| Compound | System | Method | Remark | Result |
|---|---|---|---|---|
| F-doped 2H-MoTe2 (P63/mmc, 6.25% of Te sites substituted, 1.6×10²¹ cm⁻³) | bulk vdW solid, neutral dopant array, undoped-host lattice parameters from r2SCAN+rVV10, site point group 3m, SOC off | r2SCAN on r2SCAN+rVV10 geometries | not checked against measurements; another form is close in energy, and other methods may prefer it | K electron valley energy relative to the conduction band bottom in the undoped host 0.139 eV; depth of the valence valley at K below the valence band edge in the undoped host 0.071 eV |
| 2H-MoTe2 (P63/mmc) with Nb on 2% of the Mo sites (2.6×10²⁰ cm⁻³) | bulk layered crystal, periodic array of neutral dopants, at the undoped r2SCAN+rVV10 lattice, no spin-orbit coupling | LAK on r2SCAN+rVV10 geometries | not checked against measurements | K electron valley energy relative to the conduction band bottom in the undoped host 0.171 eV; doped-minus-undoped energy of the conduction valley at K relative to the conduction band edge 0.005 eV; depth of the valence valley at K below the valence band edge in the undoped host 0.025 eV; variation with doping of the valence-band valley depth at K below the VB maximum -0.008 eV |